r2SCAN+U gives CeThBr7 (R3m, No. 160) (remark: the magnetic order is undecided) a largest atomic moment of 1.00 μB, a magnetisation of 0.01 T and a lead of parallel spins over the best other order of 0.0 meV per magnetic atom.

r2SCAN+U gives Fr2Rb2V3F10 (I4/mmm, No. 139) a largest atomic moment of 2.32 μB, a magnetisation of 0.00 T and a lead of parallel spins over the best other order of -22 meV per magnetic atom.

DFT (r2SCAN) predicts that NpSeS (Cmcm, No. 63) has a largest atomic moment of 3.51 μB, a magnetisation of 0.61 T and a size of the spin polarisation at Fermi level of 92 %.

r2SCAN+U predicts that K3NiO2(O2) (P-1) has a largest atomic moment of 0.69 μB, a magnetisation of 0.09 T and a lead of parallel spins over the best other order of 5.6 meV per magnetic atom.